DFT results

Within transition-state theory on HSE06-D3(BJ)//r2SCAN+rVV10, the reaction N-H* + Ru(EtCp)(NC4H4) → N-Ru(EtCp)* + pyrrole (Ru(EtCp)(NC4H4) = (ethylcyclopentadienyl)(pyrrolyl)ruthenium) on a-Si₃N₄ with 4.3 NH₂/nm² and 4.3 NH/nm² (cell footprint 1.16 nm², gas pressure set to 10 Pa) (remark: r2SCAN+rVV10 missed its lab check on sticking probabilities; its edge-sharing tetrahedra may be unusually reactive; one patch of a glass that a learned potential made; the slab has a lower form) is found to have a Arrhenius activation energy of the reaction from the adsorbed state (250 °C) of 1.21 eV, a log10 of the rate constant of the reaction from the adsorbed state in s⁻¹ (250 °C) of 0.5 and a log10 of the reaction probability per collision (250 °C) of -14.0.
the gas-phase reaction SnMe(NMe2)3 + H2O → Sn(NMe2)3(OH) + CH4 was studied in ωB97M(2)//PBE0-D3(BJ) (remark: not checked against measurements; the barrier from the reactants' complex may be much higher), where its activation enthalpy at 298 K (one step, from separated reactants) equals 133.6 kJ/mol.
Within DFT-PBEsol, vacancy-assisted diffusion of substitutional Zn on La sites in A-lanthanum oxide (path: the lowest for long-range travel within one plane, charge -4) (remark: the pair may not be bound; a rival form or path lies close; not checked against measurements) is found to have a migration volume (positive if pressure raises the barrier) of 5.9 Å³, a slope of the migration barrier with tensile biaxial strain in the (001) plane of 116 meV/%, a slope of the migration barrier with tensile strain under uniaxial stress along [100] (minimum over orientations) of -4 meV/% and a slope of the migration barrier with tensile strain under uniaxial stress along [100] (maximum over orientations) of 57 meV/%.
Al interstitial in a-Y₂Si₂O₇ (+3 charge state, Fermi level at the middle of the gap, averaged over supercells using the most stable site in each) was studied in HSE06 on r2SCAN geometries (remark: not checked against measurements; a learned potential made the glass), where its solution energy (against a free Al atom) equals -7.33 eV.
an O vacancy near the interface of amorphous SiO2 on amorphous InGaZnO4 (model 2) (0.5 Å into the amorphous InGaZnO4 from interface 1, at a site bonded to 1 In + 1 Si + 1 Zn) was studied in DFT-r2SCAN (remark: one site in one model; includes a wider rearrangement of the stack; not converged with the cell's size; a lower structure may be missing; the same calculation in HSE06 missed its lab check), where its effective correlation energy U (charge +1) equals -0.48 eV.
Within PBE0-D3(BJ) on r2SCAN+rVV10 geometries, the reaction Al-O + CH3OH → Al-OCH3 + H-O of one molecule with one Al-O bond in amorphous Al2O3 (at one 1.77 Å bond picked as typical, with the attacked Al bonded to 5 O, and the leaving O to 3 Al at angles of 127° and 130° to the bond) (remark: a learned potential made the glass; the molecule splits at another bond first) is found to have a calculated gap of the cell at Γ (in the product) of 6.39 eV.
Within scalar-relativistic r2SCAN, an isolated system of one neutral nitrogen atom and one neutral silicon atom (most stable electronic state found) is found to have a highest occupied orbital energy (0.9 Å apart) of -4.64 eV, a highest occupied orbital energy (1 Å apart) of -6.22 eV, a highest occupied orbital energy (1.1 Å apart) of -6.94 eV, a highest occupied orbital energy (1.2 Å apart) of -7.37 eV, a highest occupied orbital energy (1.3 Å apart) of -7.66 eV and a highest occupied orbital energy (1.4 Å apart) of -7.62 eV.
Within r2SCAN+rVV10, NH₂ adsorbate on clean α-quartz SiO₂(0001), siloxane-terminated (undissociated, 0.70 molecules/nm²) is found to have a net Bader charge on the adsorbate of 0.00 e, a vacuum level shift on adsorption of 0.08 eV and a magnitude of the adsorbate's Hirshfeld spin moment of 0.97 μB.
Within rev-vdW-DF2, bilayer WSe₂ (0° twist, sliding from AbA BcB to AbA CaC) (at 2 GPa vertical pressure, sites listed from the bottom up, capitals for anions) (remark: the same calculation in r2SCAN+rVV10 missed its lab check; sensitive to the choice of valence shells) is found to have a width of a shear domain wall (Frenkel-Kontorova model) of 3.04 nm.
An O vacancy (charge +1; the missing O was bonded to 1 In and 2 Zn; nearest metals Zn at 1.8 Å, In at 1.9 Å, Zn at 1.9 Å, Zn at 2.9 Å and In at 3.0 Å) in amorphous oxide with a metal composition of In:Ga:Zn = 1:1:4 was studied in DFT-HSE06 (remark: not checked against measurements; a learned potential made the glass), where its energy relative to the mean of the two neighbouring charge states (positive if this form is never stable) equals 0.79 eV.
A surface O atom (bonded to H, Ga and In; level with the adsorbate-free surface's top heavy atom) beside reacted acetic acid (split into C2H3O2 (on In and Zn) and H (on O)) on pristine am-InGaZnO₄ surface (adsorbate coverage of 0.86 per nm²) was studied in r2SCAN on r2SCAN+rVV10 geometries (remark: one small patch, and a learned potential made the glass; other products may be lower), where its Bader charge of O (ground state) equals -1.24 e and its Bader charge of O (with the core hole, counting its charge) equals -0.80 e.
The reaction Br(g) → Br(surface) on initially clean NiSi(010) (Pnma setting, b the shortest axis) after adsorption of 7.1 Br/nm² (surface area of 1.13 nm² per cell) was studied in RPBE//r2SCAN+rVV10 (remark: not checked against measurements; a rebuilt layer, which a real surface needn't reach; the starting surface has a lower form), where its mean reaction energy (from zero up to this coverage) equals -2.28 eV.